* α-gallium nitride, complex of calcium incorporated on the gallium sublattice and zinc incorporated on the gallium sublattice, charge -1, spin 1/2, about Cs symmetry, nucleus: Ga with 4 N at 1.92 to 1.94 Å, 1.92 Å from the atom with the most spin, mean of 2 alike: PBEsol on HSE06 geometries (remark: the isotropic part lacks core polarization) isotropic ⁶⁹Ga hyperfine coupling a -66.8 MHz, axial ⁶⁹Ga hyperfine coupling b (A∥ = a + 2b) 1.99 MHz
* β-gallium oxide, complex of zinc incorporated on the gallium sublattice and the lithium interstitial, charge +2, spin 1, on the Ga site with 4 O at a mean 1.84 Å, about Cs symmetry, nucleus: Ga with 6 O at 1.92 to 2.06 Å, 2.02 Å from the atom with the most spin, mean of 2 alike: DD-PBE0 on HSE06 geometries (remark: the isotropic part lacks core polarization) isotropic ⁶⁹Ga hyperfine coupling a -28.8 MHz, axial ⁶⁹Ga hyperfine coupling b (A∥ = a + 2b) 0.21 MHz